First-principles data

At the LAK level, CoAg (space group P-6m2) (remark: doubtful: it includes the strain energy of another functional's geometry) shows a formation energy of 0.5 eV/atom.